Simulation summary

compound	case	functional	remark	result
M-phase (P21/c) HfO₂ (011) film with 5 layers of metal ions and vacuum on both sides	without adsorbed species	PBEsol on r2SCAN+rVV10 geometries	not checked against measurements	surface energy γ (mean of both faces) 1.79 J/m2; ΔE_tot w.r.t. the bulk P21/c phase 835.2 meV per cation; absolute vacuum-level difference between the two surfaces 0.56 eV
unsupported (011) nanosheet comprising 4 cationic layers of orthorhombic Pca21-ZrO₂	polarization along c, per 38 Å² cell: 3 H₂O on each side, 1 H⁺ removed from the positive side and added to the negative side	r2SCAN+rVV10	not checked against measurements	surface energy γ (mean of both faces, relative to the crystal and free H2O at 0 K) -0.11 J/m2; formation energy relative to monoclinic P21/c bulk and gas-phase H₂O at 0 K -30.5 meV per cation; energy of the parent bulk crystal relative to the bulk monoclinic (P21/c) phase 34.8 meV per cation
M-phase (P21/c) Hf₀.₅Zr₀.₅O₂ (011) film with 8 layers of metal ions and vacuum on both sides	Hf planes alternating with Zr planes, H₂O coverage: 2 per 38 Å² cell on each face	one-shot HSE06 on r2SCAN+rVV10 orbitals and geometries	the same calculation in r2SCAN+rVV10 missed its lab check	surface energy γ (mean of both faces, relative to the crystal and free H2O at 0 K) 0.15 J/m2; average adsorption energy E_ads per H₂O molecule, referenced to the clean slab (negative if favourable) -1.642 eV